DFT results

Calculations on the gas-phase dissociation FeCp(NH2)⁻ → FeCp + NH2⁻ with ωB97M-V//ωB97X-D3(BJ) (remark: not checked against measurements; a ground state's spin is unsure) yield a dissociation energy at 0 K of 3.67 eV.
Calculations on the gas-phase dissociation TiCl(OMe)3⁺ → Ti(OMe)3⁺ + Cl with ωB97M-V//ωB97X-D3(BJ) (remark: not checked against measurements) yield a dissociation energy at 0 K of 1.55 eV.